DFT results

(-111)-oriented monoclinic ZrO2 after surface hydroxylation (4.5 × 10¹⁴ OH/cm² in bridging sites), surface Zr atom (bonded to 6 O, and to N of the adsorbate; 1.5 Å below the adsorbate-free surface's top heavy atom) beside intact adsorbed SiH2(NEt2)2, θ = 0.75 nm⁻² by r2SCAN+rVV10 (remark: a bond of the surface opens) → shortest bond length Zr-O 2.01 Å, longest bond length Zr-O 2.44 Å, bond length Zr-N (to the adsorbate) 2.58 Å